First-principles data

Within r²SCAN, CoNb₄C₂S₄ (#10) is found to have a worst-axis ρ0λ of 113 ×10⁻¹⁶ Ω m². Within r²SCAN, Pd₃Cu₂Al (#65) is found to have a partial DOS of Pd 4d states at EF per eV and Pd atom of 0.20, a partial DOS of Cu 3d states at EF per eV and Cu atom of 0.11 and a partial DOS of Al 3p states at EF per eV and Al atom of 0.39. Within r²SCAN, Y4RuAl12 (Im-3m) is found to have a K0 of 90 GPa. CsGa₃(SeO₃)₂F₆ (#186) was studied in r²SCAN, where its K0 equals 39 GPa.